We ran HSE06 on an N atom (bonded to 1 H at 1.03 Å and 3 Si at 1.88 to 1.90 Å; bonded to the added H; 0.8 Å into the 4H-SiC from the interface) at interstitial H (charge +1; at the interface) in a stack of nitrided 4H-SiC(11-20)/SiO2 stack (remark: one small model of the interface) and found that its q_N (IAO, ground state) is -0.88 e.